{"compound": "(1 0 0)-oriented ScGaO3 surface", "space_group": "C2/m, #12", "method": "r2SCAN", "ionisation energy [eV]": 6.7}
{"compound": "(1 0 0)-oriented Ga2Ge2O7 surface", "space_group": "P21/c, #14", "method": "r2SCAN", "ionisation energy [eV]": 8.7}
{"compound": "(10-12)-oriented Ca2VO3 surface", "space_group": "P-3m1, #164", "method": "r2SCAN", "ionisation energy [eV]": 1.5}
{"compound": "(0 0 1)-oriented Bi3O2S3 surface", "space_group": "I4/mmm, #139", "method": "r2SCAN+rVV10", "ionisation energy [eV]": 4.7}
{"compound": "BaAs2P", "space_group": "C2/m", "system": "(110) surface", "method": "r2SCAN+rVV10", "ionisation energy [eV]": 3.4}
{"compound": "(1 1 0)-oriented ZnBeTe2 surface", "space_group": "I-42d, #122", "method": "r2SCAN+rVV10", "ionisation energy [eV]": 5.5}
{"compound": "(0 1 0)-oriented RbBiO2 surface", "space_group": "C2/c, #15", "method": "r2SCAN", "ionisation energy [eV]": 3.9}
{"compound": "(0001)-oriented MnTi2S6 surface", "space_group": "P-3m1, #164", "method": "r2SCAN", "ionisation energy [eV]": 6.1}
{"compound": "(1 1 0)-oriented TlGaSe2 surface", "space_group": "I4/mcm, #140", "method": "r2SCAN+rVV10", "ionisation energy [eV]": 4.7}
{"compound": "(0 0 1)-oriented CuIn3Sb2Te2 surface", "space_group": "P-4m2, #115", "method": "r2SCAN", "ionisation energy [eV]": 5.4}
{"compound": "MgS", "space_group": "F-43m", "system": "(110) surface", "method": "r2SCAN", "ionisation energy [eV]": 6.6}
{"compound": "(0001)-oriented Tl4V2O7 surface", "space_group": "P-3m1, #164", "method": "r2SCAN", "ionisation energy [eV]": 5.2}
{"compound": "Zn3SeS2", "space_group": "Cc", "system": "(010) surface", "method": "r2SCAN+rVV10", "ionisation energy [eV]": 6.2}
{"compound": "(0 0 1)-oriented Zn5In2Te8 surface", "space_group": "P2, #3", "method": "r2SCAN+rVV10", "ionisation energy [eV]": 5.2}
{"compound": "(0 0 1)-oriented NaMg4As3 surface", "space_group": "P4/mmm, #123", "method": "r2SCAN", "ionisation energy [eV]": 4.1}
{"compound": "(0 0 1)-oriented Na3PdIn3O8 surface", "space_group": "C2/m, #12", "method": "r2SCAN", "ionisation energy [eV]": 2.6}
{"compound": "Li2BiSe3", "space_group": "P-1", "system": "(01-1) surface", "method": "r2SCAN", "ionisation energy [eV]": 5.3}
{"compound": "(10-14)-oriented HgAl2O(BO3)2 surface", "space_group": "R32, #155", "method": "r2SCAN", "ionisation energy [eV]": 7.7}
{"compound": "(1 0 0)-oriented Mg2AsN3 surface", "space_group": "Cmc21, #36", "method": "r2SCAN", "ionisation energy [eV]": 4.5}
{"compound": "(0 0 1)-oriented Hf2ZrN4 surface", "space_group": "Cmcm, #63", "method": "r2SCAN+rVV10", "ionisation energy [eV]": 5.4}
{"compound": "(1 0 0)-oriented LiGeBO4 surface", "space_group": "I-4, #82", "method": "r2SCAN", "ionisation energy [eV]": 7.7}
{"compound": "(0 0 1)-oriented Ho2O2Te surface", "space_group": "I4/mmm, #139", "method": "r2SCAN", "remark": "4f levels left out", "ionisation energy [eV]": 6.1}
{"compound": "(1 1 0)-oriented LiAgO surface", "space_group": "I4/mmm, #139", "method": "r2SCAN", "ionisation energy [eV]": 4.5}
{"compound": "(01-11)-oriented ordered Ba0.5Sr0.5CaSiO4 surface", "space_group": "P-3, #147", "method": "r2SCAN", "ionisation energy [eV]": 4.3}